| Compound | Case | Method | Remark | Result |
|---|---|---|---|---|
| HF-promoted aqueous-phase hydrolysis of the Ge-Si linkage in the Ge(SiH3)(OH)2-SiH3 cluster representing SiGe | extra explicit H2O: 3, etchant: 1 mol/L, pathway: direct, no adduct | ωB97M-V/SMD//B3LYP-D4 | this method missed its lab check | G(reactant complex) − G(separated reactants) at 25 °C 19.6 kJ mol⁻¹; G(TS) − G(separated reactants) at 25 °C for forming Ge-O, breaking Ge-Si and transferring H 162.3 kJ mol⁻¹; G_rel of the product complex (25 °C, reference: infinitely separated reactants) -6.5 kJ mol⁻¹ |
| wet-etch step in which aqueous HF2⁻ and NH4⁺ together break the Ge-Si bond of the SiGe model GeH2(SiH3)-SiH3 | microsolvated by 3 additional H2O, c(preassociated etchant) = 1 mol/L, direct path without an adduct | LC-ωPBE-D3(BJ)/SMD//B3LYP-D4 | this method missed its lab check | G(reactant complex) − G(separated reactants) at 25 °C 23.1 kJ mol⁻¹; G(TS) − G(separated reactants) at 25 °C for forming Ge-F, breaking Ge-Si and transferring H 175.3 kJ mol⁻¹; G_rel of the product complex (25 °C, reference: infinitely separated reactants) 33.7 kJ mol⁻¹ |
| the aqueous cleavage of the Si-N bond of Si(NH2)3-N(SiH3)2 (a cluster model of silicon nitride) by water (helped by NH3) | 3 further explicit waters, etchant at 1 mol/L, associative path | LC-ωPBE-D3(BJ)/SMD//B3LYP-D4 | this method missed its lab check | G(reactant complex) − G(separated reactants) at 25 °C 21.6 kJ mol⁻¹; ΔG at 25 °C from the separated reactants to the first transition state (Si–O bond formation with hydrogen transfer) 65.3 kJ mol⁻¹; relative Gibbs energy of intermediate 1 (adduct, 25 °C, separated reactants = 0) 66.9 kJ mol⁻¹; ΔG of TS2 vs. separated reactants (H transfer, 25 °C) 67.1 kJ mol⁻¹; relative free energy at 25 °C of the adduct formed as the second intermediate, with the sum of the isolated reactants set to zero 9.7 kJ mol⁻¹; Gibbs free energy change for forming the third intermediate (adduct) from the isolated reactants at 25 °C 37.7 kJ mol⁻¹ |
| aqueous cleavage of the B-O bond of [B(OH)3-OSiH3]⁻ (a cluster model of borosilicate glass) by water | 3 further explicit waters, in pure water, dissociative path | PBE0-D3(BJ)/SMD//B3LYP-D4 | this method missed its lab check | G(reactant complex) − G(separated reactants) at 25 °C 0.9 kJ mol⁻¹; Gibbs energy of the first transition state relative to the separated reactants (B-O breaks, 25 °C) 35.2 kJ/mol; free energy of the bond-cleaved intermediate (no replacement group bound) with respect to the isolated reactants at 25 °C -4.9 kJ mol⁻¹; free energy of the second transition state (formation of the B–O bond) relative to the isolated reactants at 25 °C 33.2 kJ mol⁻¹; G_rel of the product complex (25 °C, reference: infinitely separated reactants) 10.2 kJ mol⁻¹ |
| aqueous cleavage of the Si-C bond of Si(OH)3-CH2NH2 (a cluster model of a low-k film, as made or after a plasma) by acid hydrolysis with H3O⁺ | 3 additional explicit water molecules, 1 M etchant, associative mechanism | ωB97M-V/C-PCM//B3LYP-D4 | this method missed its lab check | G(reactant complex) − G(separated reactants) at 25 °C -51.3 kJ mol⁻¹; ΔG of TS1 for Si-O bond formation at 25 °C with respect to the separate reactants -10.7 kJ mol⁻¹; G(adduct intermediate) − G(separated reactants) at 25 °C -10.5 kJ mol⁻¹; ΔG(TS2) vs. separated reactants (Si–C scission, 2 H transfers, 25 °C) 110.9 kJ mol⁻¹; G_rel of the product complex (25 °C, reference: infinitely separated reactants) -161.4 kJ mol⁻¹ |
| breaking of the Si-O bond in a cluster model of SiO2, Si(OH)2F-OSiH3, on reaction with H2PO4⁻ in the aqueous phase | 3 additional explicit water molecules, 1 M etchant, associative mechanism | PBE0-D3(BJ)/SMD//B3LYP-D4 | this method missed its lab check | G(reactant complex) − G(separated reactants) at 25 °C -1.9 kJ mol⁻¹; ΔG of TS1 for Si-O bond formation at 25 °C with respect to the separate reactants 16.9 kJ mol⁻¹; relative Gibbs energy of intermediate 1 (adduct, 25 °C, separated reactants = 0) 7.3 kJ mol⁻¹; relative free energy at 25 °C of the adduct formed as the second intermediate, with the sum of the isolated reactants set to zero 42.0 kJ mol⁻¹; Gibbs energy ΔG of the Si–O bond-breaking transition state TS3 at 25 °C referenced to infinitely separated reactants 45.7 kJ mol⁻¹; G_rel of the product complex (25 °C, reference: infinitely separated reactants) 4.8 kJ mol⁻¹ |
| the aqueous cleavage of the Si-N bond of Si(NH2)3-NH2 (a cluster model of silicon nitride) by H2SO4 | 3 further explicit waters, etchant at 1 mol/L, its parts already together, associative path | r2SCAN-D4/SMD//B3LYP-D4 | this method missed its lab check | G(reactant complex) − G(separated reactants) at 25 °C -52.8 kJ mol⁻¹; ΔG of TS1 for Si-O bond formation at 25 °C with respect to the separate reactants -33.6 kJ mol⁻¹; G(adduct intermediate) − G(separated reactants) at 25 °C -104.9 kJ mol⁻¹; Gibbs free energy change ΔG on going from the separated reactants to the second TS (Si–N scission) at 25 °C -62.6 kJ mol⁻¹; G_rel of the product complex (25 °C, reference: infinitely separated reactants) -149.2 kJ mol⁻¹ |
| aqueous cleavage of the B-O bond of B(OH)2-OSi(OH)3 (a cluster model of borosilicate glass) by water (helped by H2PO4⁻) | 3 additional explicit water molecules, 1 M etchant, associative mechanism | ωB97M-V/SMD//B3LYP-D4 | this method missed its lab check | G(reactant complex) − G(separated reactants) at 25 °C 6.6 kJ mol⁻¹; ΔG of TS1 for B-O bond formation at 25 °C with respect to the separate reactants 24.9 kJ mol⁻¹; relative Gibbs energy of intermediate 1 (adduct, 25 °C, separated reactants = 0) 15.1 kJ mol⁻¹; ΔG of TS2 vs. separated reactants (H transfer, 25 °C) 17.5 kJ mol⁻¹; relative free energy at 25 °C of the adduct formed as the second intermediate, with the sum of the isolated reactants set to zero 16.3 kJ mol⁻¹; Gibbs energy of the third activated complex (breaking of the B-O bond and transfer of H) minus that of the separated reactants at 25 °C 32.1 kJ mol⁻¹ |
| F⁻ attack on a Hf(OH)3-OHf(OH)3 cluster representing HfO2 with Hf–O bond rupture in aqueous medium | 3 extra explicit H2O, [etchant] = 1 M, incoming ligand coordinates to the metal first | r2SCAN-D4/SMD//B3LYP-D4 | this method missed its lab check; includes the metal's uptake of water; the metal may hold too few waters; forms with a further bridge, which can be much lower, were left out | G(reactant complex) − G(separated reactants) at 25 °C -43.9 kJ mol⁻¹; ΔG of TS1 for Hf-F bond formation at 25 °C with respect to the separate reactants -18.3 kJ mol⁻¹; ΔG(separated reactants → intermediate) at 25 °C, with the bond still intact and a new ligand other than water on the metal -95.6 kJ mol⁻¹; Gibbs free energy change ΔG on going from the separated reactants to the second TS (Hf–O scission) at 25 °C -50.0 kJ mol⁻¹; G_rel of the product complex (25 °C, reference: infinitely separated reactants) -51.7 kJ mol⁻¹ |
| hydrolytic cleavage of the aluminum–oxygen bond of the Al2O3 model compound AlF2(H2O)-OAl(OH)2(H2O) by H3O⁺ in aqueous acid | with 3 extra water molecules treated explicitly, 1 mol L⁻¹ etchant, via hydrolysis | ωB97M-V/SMD//B3LYP-D4 | this method missed its lab check; includes the metal's uptake of water; the metal may hold too few waters; forms with a further bridge, which can be much lower, were left out | G(reactant complex) − G(separated reactants) at 25 °C -39.6 kJ mol⁻¹; relative Gibbs free energy of the Al–O cleavage TS at 25 °C (separated reactants = 0) 13.4 kJ mol⁻¹; G_rel of the product complex (25 °C, reference: infinitely separated reactants) -12.1 kJ mol⁻¹ |
| hydrolysis of the Si–N bond in the silicon nitride cluster model Si(NH2)F2-NH2 by water in aqueous solution | neat H₂O, associative path, 3 added explicit H₂O | r2SCAN-D4/SMD//B3LYP-D4 | this method missed its lab check | G(reactant complex) − G(separated reactants) at 25 °C 17.1 kJ mol⁻¹; relative Gibbs energy of intermediate 1 (adduct, 25 °C, separated reactants = 0) 25.4 kJ mol⁻¹; relative free energy at 25 °C of the adduct formed as the second intermediate, with the sum of the isolated reactants set to zero 26.2 kJ mol⁻¹; Gibbs free energy change for forming the third intermediate (adduct) from the isolated reactants at 25 °C -38.0 kJ mol⁻¹; G_rel of the 4th TS (Si–N bond-breaking step, 25 °C, separated reactants as reference) -16.2 kJ mol⁻¹; G_rel of the product complex (25 °C, reference: infinitely separated reactants) -82.1 kJ mol⁻¹ |
| aqueous cleavage of the Si-N bond of Si(OPO(OH)2)(OH)2-NHSiH3 (a cluster model of nitride in phosphoric acid) by HF | 3 additional explicit water molecules, 1 M etchant, associative mechanism | ωB97M-V/SMD//B3LYP-D4 | this method missed its lab check | G(reactant complex) − G(separated reactants) at 25 °C -9.1 kJ mol⁻¹; ΔG of TS1 for Si-F bond formation at 25 °C with respect to the separate reactants 14.5 kJ mol⁻¹; G(adduct intermediate) − G(separated reactants) at 25 °C -39.4 kJ mol⁻¹; Gibbs free energy change ΔG on going from the separated reactants to the second TS (Si–N scission) at 25 °C -26.6 kJ mol⁻¹; G_rel of the product complex (25 °C, reference: infinitely separated reactants) -72.4 kJ mol⁻¹ |
| nucleophilic attack by F⁻(aq) on the SiON model cluster Si(NHSiH3)(OSiH3)(OH)-OSiH3 with rupture of the Si–O bond | 3 additional explicit water molecules, 1 M etchant, associative mechanism | ωB97M-V/C-PCM//B3LYP-D4 | this method missed its lab check | G(reactant complex) − G(separated reactants) at 25 °C 25.2 kJ mol⁻¹; ΔG of TS1 for Si-F bond formation at 25 °C with respect to the separate reactants 34.8 kJ mol⁻¹; G(adduct intermediate) − G(separated reactants) at 25 °C 18.7 kJ mol⁻¹; Gibbs free energy change ΔG on going from the separated reactants to the second TS (Si–O scission) at 25 °C 62.4 kJ mol⁻¹; G_rel of the product complex (25 °C, reference: infinitely separated reactants) 31.5 kJ mol⁻¹ |
| Si–Si oxidation by HO2⁻(aq) in silicon modeled as the Si(SiH3)(OH)2-SiH3 cluster | 3 additional explicit water molecules, 1 M etchant, stepwise oxidation | r2SCAN-D4/SMD//B3LYP-D4 | this method missed its lab check | G(reactant complex) − G(separated reactants) at 25 °C -23.1 kJ mol⁻¹; ΔG of TS1 for Si-O bond formation at 25 °C with respect to the separate reactants 11.3 kJ mol⁻¹; G(adduct intermediate) − G(separated reactants) at 25 °C -4.1 kJ mol⁻¹; Gibbs free energy change from the free reactants to the second transition state (Si–O bond forms as the Si–Si and O–O bonds break, with 3 hydrogen transfers) at 25 °C -15.6 kJ mol⁻¹; G_rel of the product complex (25 °C, reference: infinitely separated reactants) -556.3 kJ mol⁻¹ |
| Si-H bond cleavage in SiH(GeH3)F-H (SiGe cluster model) by aqueous OH⁻ | 3 additional explicit water molecules, 1 M etchant, associative mechanism | PBE0-D3(BJ)/SMD//B3LYP-D4 | this method missed its lab check | G(reactant complex) − G(separated reactants) at 25 °C 33.2 kJ mol⁻¹; relative Gibbs energy of intermediate 1 (adduct, 25 °C, separated reactants = 0) -16.2 kJ mol⁻¹; ΔG(separated reactants → Int2) at 25 °C, with the bond cleaved and a new substituent on the central atom 8.4 kJ mol⁻¹; G_rel of the product complex (25 °C, reference: infinitely separated reactants) -90.5 kJ mol⁻¹ |
| aqueous cleavage of the Ti-N bond of Ti(OOH)(OH)2-NHTi(OH)3 (a cluster model of titanium nitride in peroxide) by acid hydrolysis with H3O⁺ | with 3 extra water molecules treated explicitly, 1 mol L⁻¹ etchant, via hydrolysis | r2SCAN-D4/SMD//B3LYP-D4 | this method missed its lab check; includes the metal's uptake of water; the metal may hold too few waters; forms with a further bridge, which can be much lower, were left out | G(reactant complex) − G(separated reactants) at 25 °C -10.8 kJ mol⁻¹; relative Gibbs free energy of the Ti–N cleavage TS at 25 °C (separated reactants = 0) 21.6 kJ mol⁻¹; G_rel of the product complex (25 °C, reference: infinitely separated reactants) -72.1 kJ mol⁻¹ |
| NH3-promoted aqueous-phase hydrolysis of the Si-O linkage in the Si(OH)3-OSiH3 cluster representing SiO2 | 3 additional explicit water molecules, 1 M etchant, associative mechanism | r2SCAN-D4/SMD//B3LYP-D4 | this method missed its lab check | G(reactant complex) − G(separated reactants) at 25 °C 0.4 kJ mol⁻¹; ΔG at 25 °C from the separated reactants to the first transition state (Si–O bond formation with hydrogen transfer) 46.0 kJ mol⁻¹; G(adduct intermediate) − G(separated reactants) at 25 °C 32.8 kJ mol⁻¹; Gibbs free energy change ΔG on going from the separated reactants to the second TS (Si–O scission) at 25 °C 53.2 kJ mol⁻¹; G_rel of the product complex (25 °C, reference: infinitely separated reactants) 4.2 kJ mol⁻¹ |
| wet-etch step in which HF in water breaks the In-N bond of the InN cluster model In(OH)2(H2O)-NHIn(OH)2(H2O) | 3 extra explicit H2O, [etchant] = 1 M, incoming ligand coordinates to the metal first | PBE0-D3(BJ)/SMD//B3LYP-D4 | this method missed its lab check; includes the metal's uptake of water; the metal may hold too few waters; forms with a further bridge, which can be much lower, were left out | G(reactant complex) − G(separated reactants) at 25 °C -47.3 kJ mol⁻¹; ΔG of TS1 for In-F bond formation at 25 °C with respect to the separate reactants -30.4 kJ mol⁻¹; ΔG(separated reactants → intermediate) at 25 °C, with the bond still intact and a new ligand other than water on the metal -55.3 kJ mol⁻¹; ΔG_TS2 (In-N breaking + H transfer, T = 25 °C, relative to the free reactants) 17.4 kJ mol⁻¹; G_rel of the product complex (25 °C, reference: infinitely separated reactants) -54.2 kJ mol⁻¹ |
| the aqueous cleavage of the Si-Ge bond of SiH2F-GeH3 (a cluster model of SiGe) by HF2⁻ | 3 further explicit waters, etchant at 1 mol/L, associative path | DLPNO-CCSD(T)/CBS//B3LYP-D4 plus ωB97M-V/SMD solvation | this method missed its lab check | G(reactant complex) − G(separated reactants) at 25 °C 29.6 kJ mol⁻¹; relative Gibbs energy of intermediate 1 (adduct, 25 °C, separated reactants = 0) 15.4 kJ mol⁻¹; Gibbs free energy change ΔG on going from the separated reactants to the second TS (Si–Ge scission) at 25 °C 48.3 kJ mol⁻¹; ΔG(separated reactants → Int2) at 25 °C, with the bond cleaved and a new substituent on the central atom 40.0 kJ mol⁻¹; G_rel of TS3 (Si–F formation + H transfer, 25 °C, zero at isolated reactants) 43.3 kJ mol⁻¹; Gibbs free energy of intermediate 3 (bond cleaved, new group on the central atom) relative to the separated reactants at 25 °C 28.3 kJ mol⁻¹ |
| the aqueous oxidation of the Si-Si bond of SiF3-SiH3 (a cluster model of silicon) by peracetic acid | 3 further explicit waters, etchant at 1 mol/L, multistep oxidation | LC-ωPBE-D3(BJ)/SMD//B3LYP-D4 | this method missed its lab check | G(reactant complex) − G(separated reactants) at 25 °C 30.2 kJ mol⁻¹; ΔG at 25 °C from the separated reactants to the first transition state (Si–O bond formation with hydrogen transfer) 36.0 kJ mol⁻¹; G(adduct intermediate) − G(separated reactants) at 25 °C 28.9 kJ mol⁻¹; G_rel of TS2 (Si–O formation + Si–Si scission + O–O scission + H transfer, 25 °C, zero at isolated reactants) 71.8 kJ mol⁻¹; G_rel of the product complex (25 °C, reference: infinitely separated reactants) -515.2 kJ mol⁻¹ |
| aqueous cleavage of the Ti-N bond of Ti(OH)3-NHTi(OH)3 (a cluster model of the oxidised surface of a nitride of Ti) by HF2⁻ with NH4⁺ | explicit solvation by 3 extra waters, 1 molar etchant in preassociated form, bond from metal to entering group formed first | PBE0-D3(BJ)/SMD//B3LYP-D4 | this method missed its lab check; includes the metal's uptake of water; the metal may hold too few waters; forms with a further bridge, which can be much lower, were left out | G(reactant complex) − G(separated reactants) at 25 °C -10.4 kJ mol⁻¹; ΔG at 25 °C from the separated reactants to the first transition state (Ti–F bond formation with hydrogen transfer) 19.8 kJ mol⁻¹; ΔG for forming the first intermediate, with the bond unbroken and a new non-water ligand on the metal, from the separate reactants at 25 °C -53.1 kJ mol⁻¹; free energy of the second transition state (formation of the Ti–F bond) relative to the isolated reactants at 25 °C -30.0 kJ mol⁻¹; G(INT2) − G(separated reactants) at 25 °C (bond intact, new non-aqua ligand on the metal) -69.0 kJ mol⁻¹; Gibbs energy ΔG of the Ti–N bond-breaking transition state TS3 at 25 °C referenced to infinitely separated reactants -48.1 kJ mol⁻¹ |
| aqueous cleavage of the Si-Si bond of SiH(OSiH3)2-SiH3 (a cluster model of silicon's native oxide) by water | neat H₂O, associative path, 3 added explicit H₂O | PBE0-D3(BJ)/SMD//B3LYP-D4 | this method missed its lab check | G(reactant complex) − G(separated reactants) at 25 °C 25.9 kJ mol⁻¹; ΔG‡(TS1) relative to separated reactants (Si–O formation + 2 H transfers, 25 °C) 76.2 kJ mol⁻¹; relative Gibbs energy of intermediate 1 (adduct, 25 °C, separated reactants = 0) 69.5 kJ mol⁻¹; ΔG(separated reactants → TS2) for Si–Si bond cleavage at 25 °C 98.1 kJ mol⁻¹; ΔG(separated reactants → Int2) at 25 °C, with the bond cleaved and a new substituent on the central atom 65.4 kJ mol⁻¹; G_rel of the product complex (25 °C, reference: infinitely separated reactants) -88.0 kJ mol⁻¹ |
| aqueous-phase Si–O bond scission by H3PO4 + H3O⁺ in the SiO2 model cluster Si(OSiH3)F2-OSiH3 | associative route in 1 M pre-associated etchant with 3 extra explicit solvent waters | PBE0-D3(BJ)/SMD//B3LYP-D4 | this method missed its lab check | G(reactant complex) − G(separated reactants) at 25 °C 25.1 kJ mol⁻¹; relative Gibbs energy of intermediate 1 (adduct, 25 °C, separated reactants = 0) 54.4 kJ mol⁻¹; relative free energy at 25 °C of the adduct formed as the second intermediate, with the sum of the isolated reactants set to zero 46.2 kJ mol⁻¹; Gibbs free energy change for forming the third intermediate (adduct) from the isolated reactants at 25 °C 58.8 kJ mol⁻¹; Gibbs energy ΔG of the Si–O bond-breaking transition state TS3 at 25 °C referenced to infinitely separated reactants 63.3 kJ mol⁻¹; G_rel of the product complex (25 °C, reference: infinitely separated reactants) 37.7 kJ mol⁻¹ |
| the aqueous cleavage of the Si-N bond of SiF3-NHSiH3 (a cluster model of silicon nitride) by two HF | 3 further explicit waters, etchant at 1 mol/L, its parts already together, associative path | ωB97M-V/C-PCM//B3LYP-D4 | this method missed its lab check | G(reactant complex) − G(separated reactants) at 25 °C 37.2 kJ mol⁻¹; ΔG at 25 °C from the separated reactants to the first transition state (Si–F bond formation with hydrogen transfer) 43.5 kJ mol⁻¹; relative Gibbs energy of intermediate 1 (adduct, 25 °C, separated reactants = 0) 22.6 kJ mol⁻¹; relative free energy at 25 °C of the adduct formed as the second intermediate, with the sum of the isolated reactants set to zero -15.7 kJ mol⁻¹; G_rel of TS3 (Si–F formation + H transfer, 25 °C, zero at isolated reactants) -4.2 kJ mol⁻¹; Gibbs free energy change for forming the third intermediate (adduct) from the isolated reactants at 25 °C -52.6 kJ mol⁻¹ |
| the aqueous cleavage of the Si-O bond of SiH3-OSiH3 (a cluster model of hydrogen silsesquioxane) by HF with H3O⁺ | 3 further explicit waters, etchant at 1 mol/L, its parts already together, associative path | PBE0-D3(BJ)/SMD//B3LYP-D4 | this method missed its lab check | G(reactant complex) − G(separated reactants) at 25 °C 35.7 kJ mol⁻¹; relative Gibbs energy of intermediate 1 (adduct, 25 °C, separated reactants = 0) 55.3 kJ mol⁻¹; relative free energy at 25 °C of the adduct formed as the second intermediate, with the sum of the isolated reactants set to zero 30.1 kJ mol⁻¹; G_rel of the product complex (25 °C, reference: infinitely separated reactants) 21.8 kJ mol⁻¹ |
| wet-etch step in which NH3 in water breaks the Si-Ge bond of the SiGe cluster model Si(GeH3)(OH)2-GeH3 | 3 additional explicit water molecules, 1 M etchant, associative mechanism | PBE0-D3(BJ)/SMD//B3LYP-D4 | this method missed its lab check | G(reactant complex) − G(separated reactants) at 25 °C 11.9 kJ mol⁻¹; ΔG of TS1 for Si-N bond formation at 25 °C with respect to the separate reactants 49.1 kJ mol⁻¹; relative Gibbs energy of intermediate 1 (adduct, 25 °C, separated reactants = 0) 44.4 kJ mol⁻¹; ΔG(separated reactants → Int2) at 25 °C, with the bond cleaved and a new substituent on the central atom 67.1 kJ mol⁻¹; Gibbs free energy change at 25 °C from the isolated reactants to the third transition state (transfer of hydrogen) 68.3 kJ mol⁻¹; G_rel of the product complex (25 °C, reference: infinitely separated reactants) -24.7 kJ mol⁻¹ |
| aqueous-phase oxidation by H2SO5 of the Si-H bond in silicon modeled as a Si(SiH3)3-H cluster | 3 extra explicit H2O, preassociated etchant at 1 mol/L, concerted oxidation | r2SCAN-D4/SMD//B3LYP-D4 | this method missed its lab check | G(reactant complex) − G(separated reactants) at 25 °C 40.5 kJ mol⁻¹; Gibbs energy of the transition state relative to the separated reactants (Si-O forms, H-O forms, Si-H breaks, O-O breaks and H transfer, 25 °C) 75.8 kJ/mol; G_rel of the product complex (25 °C, reference: infinitely separated reactants) -383.0 kJ mol⁻¹ |
| aqueous-phase Ta–O bond scission by HF + H3O⁺ in the Ta2O5 model cluster TaO(OH)2-OTaO(OH)2 | explicit solvation by 3 extra waters, 1 molar etchant in preassociated form, bond from metal to entering group formed first | PBE0-D3(BJ)/SMD//B3LYP-D4 | this method missed its lab check; includes the metal's uptake of water; the metal may hold too few waters; forms with a further bridge, which can be much lower, were left out | G(reactant complex) − G(separated reactants) at 25 °C -72.4 kJ mol⁻¹; ΔG of TS1 for Ta-F bond formation at 25 °C with respect to the separate reactants -53.4 kJ mol⁻¹; ΔG for forming the first intermediate, with the bond unbroken and a new non-water ligand on the metal, from the separate reactants at 25 °C -126.9 kJ mol⁻¹; free energy at 25 °C of the second activated complex (2 hydrogen transfers) relative to the sum of the individual reactant free energies -81.6 kJ mol⁻¹; G(INT2) − G(separated reactants) at 25 °C (bond intact, new non-aqua ligand on the metal) -95.4 kJ mol⁻¹; Gibbs energy ΔG of the Ta–O bond-breaking transition state TS3 at 25 °C referenced to infinitely separated reactants -62.0 kJ mol⁻¹ |
| F⁻ attack on a Ge(SiH3)(OH)2-SiH3 cluster representing SiGe with Ge–Si bond rupture in aqueous medium | no further explicit waters, etchant at 1 mol/L, associative path | DLPNO-CCSD(T)/CBS//B3LYP-D4 plus ωB97M-V/SMD solvation | this method missed its lab check; with so few waters the separated reactants lie too high, so the etchant seems too reactive | G(reactant complex) − G(separated reactants) at 25 °C -24.7 kJ mol⁻¹; ΔG of TS1 for Ge-F bond formation at 25 °C with respect to the separate reactants -11.7 kJ mol⁻¹; relative Gibbs energy of intermediate 1 (adduct, 25 °C, separated reactants = 0) -22.8 kJ mol⁻¹; Gibbs free energy change ΔG on going from the separated reactants to the second TS (Ge–Si scission) at 25 °C 46.9 kJ mol⁻¹; ΔG(separated reactants → Int2) at 25 °C, with the bond cleaved and a new substituent on the central atom 40.8 kJ mol⁻¹; Gibbs free energy change at 25 °C from the isolated reactants to the third transition state (transfer of hydrogen) 52.7 kJ mol⁻¹ |
| the aqueous cleavage of the Si-O bond of Si(OH)2-O in the ring Si(OH)2O(Si(OH)2O)3 (a cluster model of SiO2) by HF with H3O⁺ | 3 further explicit waters, etchant at 1 mol/L, its parts already together, associative path | LC-ωPBE-D3(BJ)/SMD//B3LYP-D4 | this method missed its lab check | G(reactant complex) − G(separated reactants) at 25 °C 11.8 kJ mol⁻¹; ΔG at 25 °C from the separated reactants to the first transition state (Si–F bond formation with hydrogen transfer) 48.2 kJ mol⁻¹; relative Gibbs energy of intermediate 1 (adduct, 25 °C, separated reactants = 0) 27.1 kJ mol⁻¹; relative free energy at 25 °C of the adduct formed as the second intermediate, with the sum of the isolated reactants set to zero 32.0 kJ mol⁻¹; Gibbs free energy change at 25 °C from the isolated reactants to the third transition state (transfer of hydrogen) 48.3 kJ mol⁻¹; Gibbs free energy change for forming the third intermediate (adduct) from the isolated reactants at 25 °C 39.5 kJ mol⁻¹ |
| splitting of the germanium model compound GeH2(OH)-GeH3 at the Ge-Ge bond by the OH⁻ anion in water | 3 additional explicit water molecules, 1 M etchant, associative mechanism | PBE0-D3(BJ)/SMD//B3LYP-D4 | this method missed its lab check | G(reactant complex) − G(separated reactants) at 25 °C 11.5 kJ mol⁻¹; ΔG at 25 °C from the separated reactants to the first transition state (Ge–O bond formation with hydrogen transfer) 41.5 kJ mol⁻¹; relative Gibbs energy of intermediate 1 (adduct, 25 °C, separated reactants = 0) 37.2 kJ mol⁻¹; ΔG(separated reactants → TS2) for Ge–Ge bond cleavage at 25 °C 72.2 kJ mol⁻¹; ΔG(separated reactants → Int2) at 25 °C, with the bond cleaved and a new substituent on the central atom 55.7 kJ mol⁻¹; Gibbs free energy change at 25 °C from the isolated reactants to the third transition state (transfer of hydrogen) 75.3 kJ mol⁻¹ |
| the aqueous cleavage of the Si-C bond of Si(OH)3-CH(SiH3)2 (a cluster model of SiC or SiCO) by F⁻ | 3 further explicit waters, etchant at 1 mol/L, associative path | LC-ωPBE-D3(BJ)/SMD//B3LYP-D4 | this method missed its lab check | G(reactant complex) − G(separated reactants) at 25 °C 16.6 kJ mol⁻¹; ΔG of TS1 for Si-F bond formation at 25 °C with respect to the separate reactants 52.1 kJ mol⁻¹; G(adduct intermediate) − G(separated reactants) at 25 °C 38.5 kJ mol⁻¹; free energy of the second transition state (Si–C bond breaking and hydrogen transfer) relative to the isolated reactants at 25 °C 126.4 kJ mol⁻¹; G_rel of the product complex (25 °C, reference: infinitely separated reactants) -38.6 kJ mol⁻¹ |